First-principles data

Formula; Functional; Remark; Result
tetragonal BaHfN2(001) covered by tetragonal CdZnTe2(001) [zincblende (100)]; r²SCAN+rVV10 with HSE06 band edges; -; "hole barrier from the film into the substrate -0.07 eV; electron barrier from the substrate into the film -0.68 eV"
a-Y2O3 in contact with monolayer MoS2; dielectric-dependent PBE0; "a learned potential made the glass; this method failed its lab check"; calculated electronic band gap of the insulating layer 5.464 eV
cubic PdCu3(110)/cubic RuAl(110); r²SCAN+rVV10; -; "W_sep 3.49 J/m2; d_min (film–substrate) 2.41 Å; ΔΦ (film relative to the substrate) -0.39 eV"
tetragonal ZrS(001) on a tetragonal AlGaAs2(001) [zincblende (100)] substrate; r²SCAN+rVV10 with HSE06 band edges; this method failed a lab check: a barrier's change between two metals on one substrate; "n-SBH 1.35 eV; p-SBH 0.40 eV"